Calculated properties

| Compound | Symmetry | System | Method | Remark | Result |
|---|---|---|---|---|---|
| OH-covered β-Ga2O3(010) with 5.8 terminal OH nm⁻² and 5.8 bridging OH nm⁻² | - | band of the torsion of OH bonded to Ga (the higher in wavenumber of 2 such; 2 modes per cell), supercell cross-section 1.4 nm² | rev-vdW-DF2 | not checked against measurements | surface-normal component of the infrared intensity per cell 10 km/mol |
| surface reaction RhCl(CO)2* + O* ⟶ RhCl(CO)* + CO2* on the Rh(211) slab | - | - | harmonic transition-state theory on r2SCAN+rVV10//rev-vdW-DF2 | the same calculation in rev-vdW-DF2 missed its lab check on barriers; the saddle is only one stage's, and another may be higher; DFT didn't follow the whole path; the slab's lower magnetic state isn't used | log10 of the forward rate constant in site⁻¹ s⁻¹ at 200 °C and unit coverages -0.4; log10 of the forward rate constant in site⁻¹ s⁻¹ at 300 °C and unit coverages 1.9; log10 of the forward rate constant in site⁻¹ s⁻¹ at 400 °C and unit coverages 3.6; lg(k_rev/s⁻¹) at 300 °C, site-normalised, unit coverages 3.0 |
| a-HfO2 | - | reaction Hf-O + NH3 → Hf-NH2 + H-O of one molecule with one Hf-O bond, at one 1.92 Å bond picked for a low transition state and for a low product, with the attacked Hf bonded to 7 O, and the leaving O to 2 Hf at an angle of 113° to the bond, with the molecule beside it, before it reacts | r2SCAN+rVV10 | a learned potential made the glass; other bonds change too | Hf···O separation of the attacked centre and the leaving atom 1.94 Å; Hf–N_mol distance at the attacked Hf 2.98 Å; internuclear distance r from the transferred H to the N of the attacking molecule 1.02 Å; separation between the departing oxygen and the hydrogen being transferred 1.89 Å |
| AlN(10-10), with one F on each top Al and one H on each top N, after replacing 6.5 N per nm² by 3 F each | - | 0.93 nm^2 surface supercell | RPBE//r2SCAN+rVV10 | a rebuilt layer, which a real surface needn't reach | modification-induced vacuum level shift, measured against the potential deep inside the slab -0.58 eV |
| cubic W | No. 229 | freestanding 0.48 nm (100) film, conduction along [011] at 300 K, 3 atomic planes thick | RPBE on rescaled r2SCAN geometries | not checked against measurements; functionals differ widely on its moments | G_ball/W (ΔEF = -0.2 eV) 9.36 G₀/nm; G_ball/W (ΔEF = -0.1 eV) 10.4 G₀/nm; G_ball/W (ΔEF = +0.1 eV) 11.1 G₀/nm; G_ball/W (ΔEF = +0.2 eV) 11.0 G₀/nm |
| Si(100)-2×1:H, with a single H on every dimer atom | - | inhibitor layer of butanal (bound by butanal + H* → C4H9O*), simulation cell cross-section 1.18 nm² | HSE06-D3(BJ)//r2SCAN+rVV10 | r2SCAN+rVV10 missed its lab check on layers' densities and losses; this layer may not form | reaction energy per newly adsorbed molecule as the surface density rises from 0 to 0.8 molecules/nm² -1.95 eV; reaction energy per newly adsorbed molecule as the surface density rises from 0.8 to 1.7 molecules/nm² -1.93 eV; reaction energy per newly adsorbed molecule as the surface density rises from 1.7 to 2.5 molecules/nm² -2.03 eV; reaction energy per newly adsorbed molecule as the surface density rises from 2.5 to 3.4 molecules/nm² -2.05 eV; reaction energy per newly adsorbed molecule as the surface density rises from 3.4 to 4.2 molecules/nm² -1.88 eV; reaction energy per newly adsorbed molecule as the surface density rises from 4.2 to 5.1 molecules/nm² -2.04 eV |
| hexagonal BN | - | B-site vacancy (V_B), at the measured lattice, charge -2, spin 1/2, about Cs symmetry, nucleus: B with 3 N at 1.39 to 1.47 Å, 1.39 Å from the atom with the most spin, mean of 2 alike | PBEsol on HSE06 geometries | - | a_iso(¹¹B) -3.44 MHz; b(¹¹B) (A∥ = a + 2b) 3.23 MHz; ¹¹B nuclear quadrupole coupling eQV_zz/h 3.30 MHz; Voronoi atomic spin population ρ 0.001 electrons |
| CsCl-type LaIn | No. 221 | DFT-r2SCAN optimised crystal structure | r2SCAN + Boltzmann transport with a constant mean free path | this method missed its lab check; the lattice has imaginary phonons at 295 K in one or more functionals; the mean Hall coefficient's sign depends on the scattering that is assumed | ordinary Hall coefficient R0 in the weak-field limit at 295 K (negative for electron-like carriers) 4.33 ×10⁻¹⁰ m³/C |
| amorphous SiO2 surface bearing 4.1 OH groups per nm² | - | reaction Hhfac → hfac* + H* (by O-H scission, opening one of the surface's Si-O bonds; Hhfac = hexafluoroacetylacetone (enol)), simulation cell cross-section 1.45 nm² | r2SCAN+rVV10 | one patch of a glass that a learned potential made; the slab has a lower form | product-state length of the newly formed H–O bond 0.97 Å; product-state length of the newly formed O–Si bond 1.65 Å |
| ZrSiO4 | I41/amd | Sc on Zr's site | HSE06 | less sure for a partly filled d or f shell; the host's gap may be too narrow; not checked against measurements | trap level Et − Ev (+/−) 0.59 eV; trap depth Ec − Et (+/−) 5.86 eV |
| cubic ScAl | No. 221 | one Cl atom captured by the Sc monovacancy, Cl coordinated by 1 Al and 4 Sc, one Al displaced from its own site onto the Sc sublattice, vacancy formation energy included, Cl referenced to Cl2 gas and removed Sc to elemental Sc | r2SCAN+rVV10 on rescaled r2SCAN geometries | not checked against measurements | solution energy without ZPE correction 0.91 eV; solution energy E_sol with r²SCAN ZPE 0.94 eV |
| Ni | Fm-3m | interstitial H, ferromagnetic, another low site, H next to 4 Ni, 1.54 Å from the nearest ideal Ni site | RPBE | not checked against measurements | relative energy (above RPBE's most stable site, which has H next to 6 Ni; without zero-point energy) 0.24 eV |
| clean RuAl(110) | - | intact adsorbed AsH3, adsorption density 1.00 nm⁻² | r2SCAN on r2SCAN+rVV10 geometries | at best metastable, as a reacted form is lower | Φ_(surface+adsorbate) 4.28 eV |
| reaction Ru(C6H6)(chd)* → Ru(chd)* + C6H6* on Ru(0001) precovered with 10.1 H per nm² | - | 1.59 nm² cell, chd: 1,3-cyclohexadiene | optB88-vdW//rev-vdW-DF2 | the same calculation in rev-vdW-DF2 missed its lab check on clean surfaces' barriers; the search may have missed a lower arrangement of the layer; the path may rise further; only an estimate, as no saddle converged | Ea from the adsorbed reactant 0.74 eV |
| β-Si3N4(0001) (6.0 OH/nm², 6.0 NH/nm²) after Cl substitution of 0.7 OH/nm² | - | reaction OH(surface) + HCl(g) → Cl(surface) + H2O(g), 1.50 nm^2 surface supercell | HSE06//r2SCAN+rVV10 | not checked against measurements; the starting surface has a lower form | average reaction energy from zero to this coverage 0.32 eV |
| O vacancy filled by one H in amorphous InGaZnO4 | - | mean over 3 sites with 1 In + 1 Ga + 2 Zn around the site, Fermi level at the conduction band minimum, against ½O2 and ½H2 | HSE06 | a learned potential made the glass; not checked against measurements; some of its traps are shallow in r2SCAN, and may ionise in a larger cell | energy of formation for charge state -1 4.32 eV |
| acid-promoted hydrolysis of the Ta–N linkage in TaO(OH)2-NHTaO(OH)2, a molecular model of surface-oxidised tantalum nitride, by H3O⁺ in the aqueous phase | - | reactants plus 3 explicit H2O, etchant conc. 1 M, hydrolysis route | ωB97M-V/SMD//B3LYP-D4 | this method missed its lab check; includes the metal's uptake of water; the metal may hold too few waters; forms with a further bridge, which can be much lower, were left out | free energy of the pre-reaction complex with respect to the isolated reactants at 25 °C -102.2 kJ/mol; Gibbs free energy of activation for Ta–N bond cleavage at 25 °C relative to the separated reactants -60.2 kJ/mol; Gibbs free energy change from the separated reactants to the product complex at 25 °C -116.1 kJ/mol |
| AbA BcB CaC van der Waals homostructure of 3 WSe2 layers | - | sites labeled bottom to top, uppercase for anions and lowercase for cations | r2SCAN+rVV10 | not checked against measurements | fraction of the CBM state localized on layer 2 from the bottom 46 %; fraction of the CBM state localized on layer 3 from the bottom 16 % |
| amorphous InGaZnO_x (In/Ga/Zn molar ratio 5/1/3) | - | O atom (neighbours Ga at 1.88 Å (which has 5 O), Zn at 1.90 Å (3 O), In at 2.22 Å (6 O), In at 2.51 Å (6 O); 3.14 Å from the defect) at an O vacancy holding one H (charge +1; as H on metal; the missing O was bonded to 1 Ga and 2 Zn; nearest metals Ga at 1.8 Å, Zn at 2.0 Å, Zn at 2.3 Å, Zn at 2.9 Å and Zn at 3.2 Å) | HSE06 ΔSCF on r2SCAN geometries | not checked against measurements; a learned potential made the glass; without the cell's charged background, about 0.2 eV higher per unit of positive charge | O 1s BE shift vs. mean O BE of the defect-free film 0.42 eV |
| SiO2-covered 4H-SiC(11-20) | - | C atom (bonded to 4 Si at 1.83 to 1.91 Å; 1.9 Å from the defect's centre; 2.3 Å into the 4H-SiC from the interface) at a Si dangling bond (backed by three C) (charge -1; 0.6 Å into the 4H-SiC from the interface) in a stack | PBEsol ΔSCF on HSE06 geometries | atoms' shifts narrowly missed their lab check; one small model of the interface | C 1s binding energy shift with respect to the same atom without the defect -0.91 eV; initial-state contribution to the C 1s core-level shift relative to the same atom without the defect -0.79 eV; final-state relaxation contribution to the C 1s BE shift vs. the same atom with no defect -0.12 eV |
| solution-phase reaction H2O + Si(GeH3)(SiH3)2(SiH2OH) → SiH2(OH)2 + SiH(GeH3)(SiH3)2 (solvent: water) | - | 1 mol dm⁻³ in pure water, undissociated forms, no explicit solvent | ωB97M-V/SMD//B3LYP-D4 | checked against only a few measurements | ΔrG(25 °C) -103.5 kJ/mol; reaction energy (electronic, no ZPE or thermal corrections) -84.2 kJ/mol |
| isolated F⁰–Bi⁰ atom pair | - | most stable electronic state found, E = 0 for the dissociated atoms | scalar-relativistic ωB97M-V | not checked against measurements; lacks spin-orbit coupling, which matters here | interaction energy at a separation of 0.9 Å 149.4 eV; interaction energy at a separation of 1 Å 93.96 eV; interaction energy at a separation of 1.1 Å 57.09 eV; interaction energy at a separation of 1.2 Å 33.44 eV; interaction energy at a separation of 1.3 Å 18.49 eV; interaction energy at a separation of 1.4 Å 9.154 eV |
| (N2)_i in amorphous In–Ga–Zn–O (In:Ga:Zn = 10:1:1) | - | EF = E_CBM, with respect to N2(g), site bordering a void, geometry at charge 0: N2 molecule, one N with d(N–Zn) = 2.26 Å, the other without metal bonds | HSE06 | a learned potential made the glass; not checked against measurements; without dispersion; one site in one model | energy of formation for charge state 0 0.76 eV |
| bare Al(111) | - | Al atom (bonded to 2 C and Cl) of intact adsorbed AlMe2Cl, coverage 0.91 per nm² | RPBE ΔSCF on r2SCAN+rVV10 geometries | its lab check passed, but had no case like this | Al 2p3/2 binding energy (referenced to the Fermi level, calibrated to one measured line) 72.94 eV; aluminum 2p3/2 core-electron binding energy shift (ΔCEBE) from the same level in the substrate 0.29 eV |
| gas-phase dissociative electron attachment e⁻ + IrMe2 → IrMe⁻ + CH3 | - | - | ωB97M-V//ωB97X-D3(BJ) | not checked against measurements | thermochemical onset at 0 K 1.63 eV |
| isolated Ne⁰–Al⁰ atom pair | - | lowest electronic state found, unrestricted calculation | scalar-relativistic LDA | unlike r2SCAN's | net number of unpaired spins at a separation of 0.1 Å 1 |
| freestanding ZrO2 membrane with (110) faces and 8 cation layers, derived from the cubic Fm-3m polymorph | - | with 3 adsorbed H2O per face in a 36 Å² surface unit cell | r2SCAN+rVV10 | not checked against measurements; the film left that phase as it relaxed, and what it became depends on the search | (d_1,2 − d_bulk)/d_bulk for cation planes numbered from the surface (mean over both sides of the slab) -3.9 %; (d_2,3 − d_bulk)/d_bulk for cation planes numbered from the surface (mean over both sides of the slab) 7.7 %; (d_3,4 − d_bulk)/d_bulk for cation planes numbered from the surface (mean over both sides of the slab) 1.2 %; (d_4,5 − d_bulk)/d_bulk for cation planes numbered from the surface (mean over both sides of the slab) 4.2 % |
| F2 on clean C54-TiSi2(001) | - | coverage 0.64 per nm², reacted: split into 2 × F (on Ti), 1 F-F bond opened | optB88-vdW | not checked against measurements; the thin slab distorts; the surface is metastable, as it has a lower form | reactive chemisorption energy, gas-phase reference (negative = exothermic) -9.41 eV |
| cubic Pt | No. 225 | Ga substituting for Pt at an intrinsic stacking fault (ISF) on (111) | RPBE on r2SCAN geometries | not checked against measurements | E_seg at the site nearest the fault plane, negative for binding -0.020 eV; minimum segregation energy among sites near the fault, negative if attractive -0.034 eV |
| alpha-Al2O3 | No. 167 | vacancy–C defect pair (V_Al–C_Al), charge -1, spin 1/2, about C1 symmetry, nucleus: O with 3 Al at 1.77 to 1.86 Å, 3.14 Å from the atom with the most spin | DD-PBE0 on HSE06 geometries | - | a_iso(¹⁷O) -3.08 MHz; ¹⁷O dipolar hyperfine coupling T (A∥ = a_iso + 2T) -2.37 MHz; ¹⁷O quadrupole coupling constant 2.72 MHz; Voronoi atomic spin population ρ 0.012 electrons |
| the gas-phase dissociative ionization e⁻ + MoCp(OMe)2 → MoCp(OMe)⁺ + OCH3 + 2 e⁻ | - | - | r2SCAN-D4//ωB97X-D3(BJ) | not checked against measurements | thermochemical onset at 0 K 9.04 eV |
| the gas-phase reaction Ti(OMe)4 + H2S → Ti(OMe)3(SH) + MeOH | - | - | PBE0-D3(BJ) | not checked against measurements | reaction enthalpy ΔHr at T = 298 K 25.3 kJ/mol; ΔS of reaction at T = 298 K and p = 1 bar 17 J/(mol K) |